Calculated properties

## Y-Ti-In-Al compound YTiInAl (No. 99)
MS-B86bl results
remark: not the ground state
V/N: 21.6 Å3/atom

## K3BrCl2F6 (No. 12)
r2SCAN results
electron effective mass: 1.24 m₀

## Ti-Au compound TiAu4 (No. 87), +0.8% biaxial strain in the (110) plane
EAM (force field) results
V/N: 17.5 Å3/atom

## calcium manganese oxide Ca2MnO3 (No. 71)
HSEsol results
magnetic moment per atom: 0.50 μ_B/atom

## tetragonal rutile tin(IV) oxide, +2.4% uniaxial strain along [100], other dimensions held
mBJ results
theoretical bandgap energy: 2.42 eV
experiment: unstrained SnO2 (tetragonal, P42/mnm): band gap = 3.6 eV

## zirconium aluminum carbide Zr2AlC (No. 166)
PBEsol results
phonon-limited basal-plane resistivity at 300 K: 15.66 μΩ·cm
phonon contribution to the c-axis resistivity at 300 K: 63.98 μΩ·cm
electron-phonon coupling constant λ: 0.296
electronic mean free path at T = 300 K: 9.331 nm

## Hg-Cu compound Hg7Cu (No. 69)
r2SCAN+D3(BJ)-ATM results
V/N: 22.4 Å3/atom

## Pt3C (R-3c)
MS-B86bl results
V/N: 13.2 Å3/atom

## RbCO3 (No. 167), -1.2% biaxial strain in the (11-20) plane
PBEsol results
strain energy per atom: 0.373 meV/atom
mean in-plane stress (negative in compression): -0.269 GPa

## lithium iridium selenide LiIrSe2 (No. 164), on the lattice of LiIrS2
TPSSh results
theoretical bandgap energy: 1.29 eV

## Ta-Ru-Co-Mg compound TaRuCoMg (No. 216)
r2SCAN+rVV10 results
mean density of states in a window of roughly ±0.2 eV centred on EF: 0.130 states/eV per atom

## SrLaLiSSe2 (No. 63)
HSE06 results
lowest Γ-point phonon frequency excluding acoustic modes (imaginary reported as negative): 50.60 1/cm

## Sr2PbSiCl2 (No. 15)
r2SCAN results
crystallographic density Dx: 4.213 g/cm³
mean distance to the closest neighbouring atom: 2.879 angstrom
lattice parameter along the a axis: 8.076 angstrom
lattice parameter b: 13.17 angstrom
lattice parameter c: 7.756 angstrom
angle between the a and c axes of the conventional cell: 113.0 degrees

## Sc-Ru-Cu compound Sc3RuCu2 (No. 123)
WC results
E_form: -0.42 eV/atom

## lanthanum tin nitride La2SnN (No. 166)
PBEsol results
E_form: -1.03 eV/atom

## ZrSn2S4Se2 (No. 156), at 2 GPa
r2SCAN+D3(BJ) results
V/N: 22.6 Å3/atom